Calculations on Cd3 Hg1 S1 Te3 (P3m1) with r²SCAN yield a cell length a of 4.524 Å, a lattice constant c of 14.77 Å, a D$_{calc}$ of 6.042 g/cc, an avg. NN distance r$_{NN}$ of 2.728 Å, a shortest Hg–neighbor distance in the first coordination shell of 2.813 Å and a longest Hg–X distance (X = first-shell neighbor) of 2.832 Å.
With r²SCAN, we obtain for Mg1 O2 Zn1 (Pmmn) (under biaxial strain of +1% in the (100) plane) a cell length a of 2.984 Å, a lattice constant b of 4.274 Å, a lattice constant c of 6.048 Å, a D$_{calc}$ of 5.239 g/cc, an avg. NN distance r$_{NN}$ of 2.109 Å and a shortest Mg–neighbor distance in the first coordination shell of 2.099 Å.